Calculated properties

Within HSE06, technetium at an interstitial site in Si (elemental silicon) (charge -1, spin 1, about Td symmetry, nucleus: Si with 4 Si at 2.35 to 2.38 Å and 1 Tc at 2.72 Å, 2.72 Å from the atom with the most spin, mean of 6 alike) (remark: sensitive to the k-mesh) is found to have a net spin on the atom (in its Voronoi cell) of 0.001 electrons, a net s spin on the atom (in its PAW sphere) of -0.003 electrons, a net p spin on the atom (in its PAW sphere) of -0.014 electrons and a net d spin on the atom (in its PAW sphere) of 0.008 electrons.

Within PBEsol on HSE06 geometries, molybdenum at an interstitial site in monoclinic hafnium(IV) oxide (space group No. 14) (charge -3, spin 1/2, about C1 symmetry, nucleus: Mo with 4 O at 2.10 to 2.23 Å and 6 Hf at 2.55 to 2.75 Å, part of the defect and with the most spin) (remark: this charge is never the stable one) is found to have a net spin on the atom (in its Voronoi cell) of 0.464 electrons.

Within HSE06, aluminum substituting for silicon in beta-trisilicon tetranitride (charge 0, spin 1/2, about Cs symmetry, nucleus: Si with 4 N at 1.69 to 1.76 Å, 3.45 Å from the atom with the most spin, mean of 2 alike) is found to have a net spin on the atom (in its Voronoi cell) of 0.000 electrons, a net s spin on the atom (in its PAW sphere) of -0.001 electrons, a net p spin on the atom (in its PAW sphere) of -0.001 electrons and a net d spin on the atom (in its PAW sphere) of 0.001 electrons.

Ti on Si's site in 4H-SiC (space group P63mc) (4H polytype, charge -1, spin 1/2, on the quasi-cubic site of Si, about C1 symmetry, nucleus: Si with 4 C at 1.84 to 1.90 Å, 3.18 Å from the atom with the most spin, the lower in isotropic coupling's size of 2 such) was studied in DD-PBE0 on HSE06 geometries (remark: not fully relaxed; sensitive to the k-mesh), where its net spin on the atom (in its Voronoi cell) equals 0.011 electrons.

Vanadium substituting for silicon in quartz (silicon(IV) oxide) (space group No. 154) (charge -1, spin 1, about C2 symmetry, nucleus: Si with 4 O at 1.58 to 1.63 Å, 3.16 Å from the atom with the most spin, mean of 2 alike, the higher in isotropic coupling's size of 2 such) was studied in HSE06, where its net spin on the atom (in its Voronoi cell) equals 0.005 electrons, its net s spin on the atom (in its PAW sphere) equals 0.001 electrons, its net p spin on the atom (in its PAW sphere) equals 0.002 electrons and its net d spin on the atom (in its PAW sphere) equals 0.001 electrons.

Copper substituting for titanium in rutile titanium(IV) oxide (space group No. 136) (charge +2, spin 5/2, about C1 symmetry, nucleus: O with 3 Ti at 1.91 to 2.03 Å, 3.51 Å from the atom with the most spin, mean of 2 alike) was studied in r2SCAN on HSE06 geometries (remark: a lower, rearranged state exists), where its net spin on the atom (in its Voronoi cell) equals 0.042 electrons.

Phosphorus substituting for silicon in tetragonal HfSiO4 (hafnium(IV) silicate) (space group No. 141) (charge 0, spin 1/2, about C2 symmetry, nucleus: P with 4 O at 1.60 to 1.68 Å, part of the defect and with the most spin) was studied in PBEsol on HSE06 geometries (remark: this charge is never the stable one), where its net spin on the atom (in its Voronoi cell) equals 0.441 electrons.